Calculated properties

gaseous MoO (name: molybdenum monoxide) was studied in ωB97M-V//ωB97X-D3(BJ) (remark: a ground state's spin is unsure), where its adiabatic electron affinity EA_ad equals 1.18 eV.

an O vacancy near the interface of amorphous Al2O3 on single-layer MoS2 (3.7 Å into the amorphous Al2O3 from interface 1, total charge 0, reaction: the O vacancy + H2 → 2 H on its cations) was studied in r2SCAN+rVV10 (remark: one path at one site in one model; an end point may not be fully relaxed; may include a change elsewhere in the stack; not checked against measurements), where its E_FS relative to neutral site + H2(g) equals -0.46 eV.

HfO2:(Sc,V) in the polar Pca2₁ phase, on 9.38% and 9.38% of cation sites respectively (σ = 0, single SQS configuration, Hf26Sc3V3O64) was studied in DFT-LDA (remark: not checked against measurements), where its orientationally averaged ε_∞ equals 5.65.

Within PBEsol ΔSCF on r2SCAN+rVV10 geometries, a C atom (bonded to 2 H and C, and to N of the surface) of intact adsorbed C2H4 on bare GaN(10-10) (coverage 1.01 per nm²) (remark: not checked against measurements) is found to have a ΔBE(C 1s) vs. C bonded to 2 H and C in C2H4(g) of -0.62 eV.

Within r2SCAN+rVV10, a surface Si atom (bonded to H, O and 2 C, and to B of the adsorbate; 1.5 Å below the adsorbate-free surface's top heavy atom) beside reacted BH3 (turned into CH6B (with CH3 from the slab, on Si)) on α-cristobalite SiO2(101) with 2.4 OSiMe3 and 2.4 OH per nm² (coverage 0.61 per nm²) (remark: one of several forms of this termination; other products may be lower) is found to have an internuclear distance of the silicon-hydrogen bond of 1.63 Å, an internuclear distance of the silicon-oxygen bond of 1.67 Å, an internuclear distance of the silicon-carbon bond of 1.85 Å and a Si–B bond length to the adsorbate of 2.27 Å.

Within r2SCAN+rVV10//rev-vdW-DF2, deposition of solid W from gaseous WO2Cl2 and H2 by WO2Cl2 + 3 H2 → W + 2 HCl + 2 H2O, with all other species gaseous (remark: this method missed its lab check, putting depositions too far uphill) is found to have an electronic energy of reaction of 0.56 eV, a Δ_rG at 200 °C, p_i = 1 bar for every gas of 0.78 eV, a Δ_rG at 300 °C, p_i = 1 bar for every gas of 0.75 eV and a Δ_rG at 400 °C, p_i = 1 bar for every gas of 0.72 eV.

Within LAK on r2SCAN geometries, an O atom (bonded to 2 In and 2 Zn at 1.89 to 2.33 Å) in amorphous phase of In-Ga-Zn-O with 2:1:1 cation stoichiometry (quenched structure 8, no defects) (remark: such values missed their lab check; a learned potential made the glass) is found to have a NQCC C_Q for ¹⁷O of 3.33 MHz.

Si–O bond cleavage in Si(OSiH3)(OH)2-OSiH3 (a cluster model of SiO2) by F⁻ in aqueous solution (without additional explicit water molecules, etchant 1 mol L⁻¹, associative route) was studied in ωB97M-V/C-PCM//B3LYP-D4 (remark: this method missed its lab check; the change with temperature is unreliable; with so few waters the barrier may be far off), where its log10 of the per-bond transition state theory rate in s⁻¹ at 80 °C in 1 M etchant equals 7.0.

The band of the O-H stretch of OH bonded to Hf and La (one mode per cell) at the reacting site after the step O-HfCl3* + H2O → O-HfCl2(OH)* + HCl (earlier: HfCl4 binds at O-H and loses Cl as HCl) on hexagonal La2O3(0001) hydroxylated to 10.0 OH groups per nm² (computational cell 1.2 nm² in area) was studied in r2SCAN+rVV10 (remark: not checked against measurements; one of several forms of this termination; the product may have lower forms), where its out-of-plane IR intensity per cell equals 8.0 km/mol.

Within RPBE ΔSCF on r2SCAN+rVV10 geometries, a C atom (in C2H6Al; bonded to 3 H and Al; one of 2 alike) of the adsorbed product of the step AlMe3 → AlMe2* + Me* on pristine Co(0001) (adsorbate coverage of 1.19 per nm²) (remark: its lab check passed, but had no case like this; the product may have lower forms) is found to have a C 1s BE (vs. E_F, one-point calibration to experiment) of 283.10 eV.

Zirconium at the aluminum position in w-AlN (within the relaxation time approximation at 300 K, 1 × 10^20 defects per cm^3, each with charge -1 and 2 unpaired electrons, no scattering by free carriers) was studied in HSE06 (partly with r2SCAN force constants) + T-matrix and Boltzmann transport (remark: the same calculation in r2SCAN missed its lab check on dopants that give free carriers; the defect's scattering is probably a little low; leaves out scattering by the defect's spin or reorientation; from a small supercell, whose images affect the defect strongly), where its phonon frequency f_50 at 50% of the accumulated κ_ph equals 3.0 THz and its MFP below which phonons contribute 50% of the lattice thermal conductivity equals 230 nm.

The etch step (*Ge)(*GeF)(*Si)SiF + F(g) → (*Ge)(*GeF)SiF2 + *Si• (F• breaking the Si-Si back bond) on Si0.5Ge0.5(100)-(2×1), with one F on each dimer atom (at a site where one Si atom starts bonded to F at 1.59, Si at 2.36, Ge at 2.39, Ge at 2.47 Å, 1.22 nm² cell) was studied in HSE06-D3(BJ)//r2SCAN+rVV10 (remark: this method missed its lab check on barriers; a barrierless path may exist; a structure isn't fully relaxed; its electronic state is in doubt; one random arrangement of the alloy; semilocal DFT tends to lower or remove radicals' barriers; the etchant has already bound at the start; the saddle covers only part of the step; the saddle may be that of another motion), where its activation energy of the reverse reaction equals 1.13 eV.